DFT results

With TASK on r2SCAN geometries, we obtain for In-doped 3C-SiC (F-43m, 7.6×10²⁰ cm⁻³, 1.56% of C sites substituted) (periodic array of neutral dopants, at the undoped r2SCAN lattice, no spin-orbit coupling) (remark: not checked against measurements) a theoretical mean energy of the minority-spin In p level in the gap (above the valence band edge) of 1.78 eV, a theoretical bottom of the minority-spin In p level in the gap (above the valence band edge) of 1.40 eV, a theoretical top of the minority-spin In p level in the gap (above the valence band edge) of 2.08 eV, a filling of the minority-spin In p level in the gap of 67 % and a share on In of the minority-spin In p level in the gap of 31 %.